| compound | system | functional | remark | result |
|---|---|---|---|---|
| an NbOI2-type monolayer of TaOBrI (Br and I on alternate bridges, with the metals paired across Br) | relaxed from a polar start | r2SCAN+rVV10 | this method missed its lab check; it has no polar well | polar displacement of the metal atoms along the metal–oxygen chains 0.000 Å |
| gaseous InH3(PMe3) | name: trihydrido(trimethylphosphine)indium | binary-encounter-Bethe (BEB) theory on G0W0 levels//ωB97X-D3(BJ) | not checked against measurements | electron energy E_max at peak ionization cross section 68 eV |
| gaseous PdCl2(cod) | name: dichloro(1,5-cyclooctadiene)palladium | ωB97X-D3(BJ) | - | zero-point vibrational energy 5.127 eV |
| calcium- and tin-codoped wurtzite AlN, with 8.33% and 8.33% of cation sites occupied, respectively | cell and ions relaxed to zero stress, single Al40Ca4Sn4N48 SQS cell | r2SCAN+rVV10 | the same calculation in HSE06 missed its lab check | calculated band gap (counting any defect levels) 2.46 eV |
| a-HfO2 on a-InGa3Zn2O8 | Hf atom (bonded to 8 O at 1.99 to 2.40 Å; 3.2 Å from the defect's centre; 2.9 Å into the amorphous HfO2 from the interface) at an O vacancy with added N (charge +4; spin moment 1 μB; 0.3 Å into the amorphous HfO2 from the interface) in a stack | HSE06 ΔSCF | atoms' shifts narrowly missed their lab check; one small model of the interface; the mean of any spin-split line; includes a wider rearrangement of the stack; atoms move off their sites; the frozen core made Hf's shifts 21% too large in test molecules | ΔBE(Hf 4f) vs. the interior mean of defect-free amorphous HfO2 0.49 eV |
| a Si dangling bond (backed by three Si) with added SH near the interface of nitrided SiO2 on Si(001) | 1.4 Å into the Si from interface 1 | HSE06 | one site in one model; its depth differs with its charge | integrated spin density in charge state 0 0.00 μ_B |
| am-Ga2O3 | Ga atom (neighbours O at 1.83, 1.94, 2.03 and 2.06 Å; H at 1.62 Å; nearest metal Ga at 3.06 Å; 1.62 Å from the defect) at an O vacancy holding two H (charge 0; as two H on metals; the missing O was bonded to 3 Ga; nearest metals Ga at 1.6 Å, Ga at 2.0 Å, Ga at 2.1 Å, Ga at 3.0 Å and Ga at 3.6 Å) | r2SCAN | not checked against measurements; a learned potential made the glass; with the core hole its sign may differ | initial-state ΔBE(Ga 1s) vs. the Ga mean in the defect-free film -0.03 eV; initial-state Ga 1s core-level shift (CLS) from the same atom's binding energy in the pristine structure 0.26 eV |
| gas-phase reaction Hf(N(CH3)2)3Cp + cyclo[CH2SiH2CH2SiH2] → Hf(CH2SiH2CH2SiH2(cyclo[CHCHCHCHCH]))(N(CH3)2)3 | second reactant: a molecular model of a carbosilane ring of two Si; surface modeled: a low-k organosilicate | ωB97M-V//ωB97X-D3(BJ) | another of the model's groups binds in the highest saddle, which may lie too low | Eckart transmission coefficient for the highest-energy transition state at 100 °C 1; Eckart transmission coefficient for the highest-energy transition state at 200 °C 1; Eckart transmission coefficient for the highest-energy transition state at 300 °C 1; Eckart transmission coefficient for the highest-energy transition state at 400 °C 1 |